First-principles data

We ran GGA-PBEsol on VCrB₄ (Pmma) and found that its bulk modulus is 280 GPa.

When ScFeC₂ (Amm2) is calculated with HISS, the net magnetic moment is 0.43 μB/atom.

We ran HSE on Cu₂SnO₄ (C2/m) and found that its net magnetic moment is 0.29 μB/atom.

We ran r²SCAN on PbZn₄S₃Se₂ (Imm2) and found that its formation energy is -0.79 eV/atom.